Cu2ZnSiS3Te in Amm2 (42% unlike-species pairs, Cm ordering) was studied in GGA-PBEsol, where its volumetric mass density equals 4.730 g cm⁻³, its average distance from each atom to its closest neighbor equals 2.267 angstrom, its length of lattice vector a equals 7.543 angstrom, its b equals 7.694 angstrom and its unit cell dimension c equals 10.75 angstrom. WAu2Ni2 in C2/m was studied in r2SCAN meta-GGA, where its volumetric mass density equals 16.20 g cm⁻³, its average distance from each atom to its closest neighbor equals 2.585 angstrom, its length of lattice vector a equals 8.519 angstrom, its b equals 3.641 angstrom, its unit cell dimension c equals 6.188 angstrom and its conventional unit cell angle β equals 132.1 degrees.